Computed values

Calculations on the (010) surface of InGaPAs (Cm) (6.2 Å film) with PBE+D3 (remark: doubtful: it includes the strain energy of another functional's geometry) yield a surface energy per unit area of 0.66 J m⁻².
With PBEsol+D3, we obtain for the ordered Mg0.5Zn0.5Se (11-20) surface (R3m) (8.2 Å film) a surface energy per unit area of 0.67 J m⁻².